## interstitial Ru in amorphous GeSe, charge state 0, averaged over the lowest-energy site in each cell
PBEsol on r2SCAN geometries results
remark: not checked against measurements; a learned potential made the glass
heat of solution relative to bulk Ru: -0.46 eV
solution energy with a gas-phase Ru atom as reference: -8.23 eV